Computed values

Formula & Space group & Functional & Bulk modulus [GPa] & experiment \\
\hline
trigonal LiAgPbTe2 & P3m1, #156 & r2SCAN & 41 & - \\
orthorhombic NaAg2Tl & Pmma, #51 & r2SCAN & 37 & - \\
tetragonal ordered Mg0.5Hg0.125Zn0.375Te & P-4, #81 & r2SCAN+rVV10 & 44 & - \\
VN & P63/mmc & r2SCAN & 272 & VN (B1, Fm-3m): bulk modulus = 268 GPa (film on MgO substrate) \\
Na2BaTe & I4/mmm & r2SCAN+rVV10 & 15 & - \\
tetragonal Cu2Zn3O5 & I-4m2, #119 & r2SCAN+U & 152 & - \\
BaSr2Ge3O9 & P-1 & r2SCAN & 69 & - \\
Ba2HfS4 & I4/mmm & r2SCAN+rVV10 & 64 & - \\
trigonal CaZn2Ga2Ge2 & P-3m1, #164 & PBEsol & 59 & - \\
TiGeO4 & Pmn21 & r2SCAN & 239 & - \\
rhombohedral LaSn6Ru3IrTe6 & R3, #146 & r2SCAN & 85 & - \\
monoclinic CsPtIrTe3 & C2/m, #12 & r2SCAN & 44 & - \\
orthorhombic CaGa2O4 & Pnma, #62 & PBEsol & 123 & - \\
hexagonal BaCdOS & P63mc, #186 & r2SCAN & 56 & - \\
hexagonal BaAl2O4 & P63, #173 & r2SCAN & 92 & - \\
BaCuO2 & Cmcm & r2SCAN+U & 89 & BaCuO2 (Im-3m): bulk modulus = 114 GPa \\
rhombohedral TlSbTeSe & R3m, #160 & r2SCAN & 31 & - \\
orthorhombic GdFeCo & Imma, #74 & r2SCAN & 104 & - \\
orthorhombic AcAlS3 & Pnma, #62 & r2SCAN & 81 & - \\
hexagonal SiP & P63/mmc, #194 & r2SCAN+rVV10 & 42 & - \\
orthorhombic Rb2CdZn2Se4 & Ibam, #72 & r2SCAN & 24 & - \\
triclinic Hg11ZnS12 & P1, #1 & r2SCAN & 19 & - \\
rhombohedral Ti3Nb2C3N2 & R-3m, #166 & r2SCAN & 292 & - \\
rhombohedral InSnS2 & R-3m, #166 & PBEsol & 63 & - \\
spinel ZnIn2O4 & Fd-3m, #227 & r2SCAN & 157 & - \\
monoclinic Ga5As5H5IBr4 & Cm, #8 & r2SCAN+rVV10 & 27 & - \\
zincblende MnS & - & r2SCAN & 60 & MnS (Fm-3m): bulk modulus = 72 GPa \\
monoclinic AgAuSb2Te4 & C2/c, #15 & r2SCAN & 20 & - \\
tetragonal PdBe4 & I4/m, #87 & r2SCAN & 151 & - \\
tetragonal B2PN & I-42d, #122 & r2SCAN & 242 & - \\
ZnS & Pnma & r2SCAN+D4 & 37 & ZnS (cubic ZnS type, F-43m): bulk modulus = 76 GPa (mean cation polyhedral modulus, equals crystal's by symmetry) \\
monoclinic Lu9Cr3Sb4O28 & P2, #3 & r2SCAN+U & 185 & - \\